According to HSE06+D3, ordered Sn0.8Ge0.2Te0.8Se0.2 (space group R3m) has a cell volume per atom of 28.9 Å³/atom.
At the r²SCAN, Reuss's bound at 300 K level, MgNi3Si2 (space group P6_3/mmc) shows a r2SCAN-calculated K_Reuss at 300 K of 112.3 GPa.
According to r²SCAN+rVV10, the (010) O7PbTi3 surface (space group P2_1/m) has a surface energy σ of 0.97 J/m2.
According to DFT-r2SCAN, Cu2HgNd2 (space group Cmmm) has a compression modulus of 68 GPa.
According to r²SCAN+rVV10, the (10-11) B6BrK3O10 surface (space group R3m) (remark: may be polar) has a surface energy σ of 0.69 J/m2.
At the DFT-r2SCAN level, Al3Mn4V2 (space group P-3m1) shows a highest magnetic moment on any atom of 3.28 μ_B, a magnetization of 0.00 T and an abs(P(E_F)) of 0.00 %.
According to DFT-r2SCAN, calcite-type BFeO3 (space group R-3c) has a calculated band-gap energy of 1.77 eV.
At the DFT-HSE06 level, Mg2InPN4 (space group Pmn21) shows a calculated band-gap energy of 3.22 eV.